Simulation summary

formula	space group	case	method	result
Fr2OsBrClF4	Fmm2, no. 42	-	DFT-r2SCAN	net moment 0.00 μB/atom
Sc2FeRuRh4B2	P4/mbm, no. 127	recoil-free γ-ray resonance absorption by ruthenium-99	DFT-r2SCAN	isomer shift against Ru metal (Ru) -0.15 mm/s; quadrupole coupling (Ru) -0.45 mm/s; field gradient Vzz (Ru) -5.80 ×10²¹ V/m²; field gradient's asymmetry (Ru) 0.69